DFT results

formula & space group & functional & result \\
\hline
Ti$_{4}$Bi$_{2}$NaKO$_{12}$ & #146 & the study of doping limits (r2SCAN, against HSE06's band edges) & p-type Fermi-level pinning energy above the valence-band maximum 2.33 eV \\
SnMgAsP & #9 & G0W0@r2SCAN (with r2SCAN's spin-orbit coupling added) & theoretical minimum direct band gap (G0W0+SOC) 1.78 eV; theoretical G₀W₀+SOC gap difference E$_{g}$(direct) − E$_{g}$(fundamental) 0.00 eV \\
MgB2C2 & I4/mcm & r2SCAN meta-GGA & crystal density 2.55 g cm⁻³; decomposition energy (negative if stable) 150 meV per atom; cohesive energy 5.94 eV atom⁻¹ \\
ordered Ta$_{0.5}$Nb$_{0.5}$O$_{2}$ & #12 & HSE06 hybrid DFT & theoretical energy band gap 0.84 eV \\